DFT results

Task: estimate the r²SCAN+U result for Ba2NdMoO6 (C2/m).
Answer: mean Bader basin volume (Ba) 23.4 Å³, mean Bader basin volume (Nd) 15.9 Å³, mean Bader basin volume (Mo) 9.3 Å³ and mean Bader basin volume (O) 14.1 Å³